At the r2SCAN level, the (11-20) face of α-NaFeO2-type KBiS2 (4.2 Å slab) shows a surface energy of 0.2 J/m2.
At the PBEsol level, an isolated sheet of GeCrTe3 (R-3) (1-layer-thick film) (remark: doubtful: it includes the strain energy of another functional's geometry) shows a formation energy of -0.1 eV/atom.
According to HSE06@PBE, InAl2P2As (P3m1) has a calculated smallest direct gap of 2.468 eV.
According to MS2, Sn2SiGe3 (P3m1) has a N(E) within ~0.4 eV of EF of 0.053 states/eV per atom.
According to PBE, a neutral Ba vacancy in Ba2TiNbO6 (P4/mmm) (30-atom cell) has a N(E) within ~0.4 eV of EF of 0.117 states/eV per atom.
According to PBEsol, In substituting for Mg in MgSiN2 (P3m1) (1 in 9) has an a-axis length of 3.114 Å, a c of 5.294 Å, a mean dopant-site bond length (CN = 4) of 2.093 Å and a change in cell volume per atom of 2.260 %.
At the PBEsol level, the (010) surface of Ta2O5 (Pmmn) (13.0 Å film) shows an IP of 5.6 eV.
According to PBEsol, a slab model of the (11-20) surface of Y2C (roughly 7 Å in thickness, outermost Y sites occupied by La) has an electron work function of 2.4 eV.
According to r2SCAN, Sr3Ti2RuO9 (P-3m1) has a compression modulus of 191 GPa.
According to PW91, a slab model of the (110) surface of Al (roughly 7 Å in thickness, outermost Al sites occupied by Ag) has a N(E) within ~0.2 eV of EF of 0.345 states/eV per atom.
According to rev-vdW-DF2, the (100) face of YSc4N5 (C2/m) (9.4 Å slab) (remark: doubtful: it includes the strain energy of another functional's geometry) has a surface energy of 3.1 J/m2.
At the PBEsol level, Zr5CN4 (R-3m) shows an a-axis length of 3.242 Å and a c of 39.59 Å.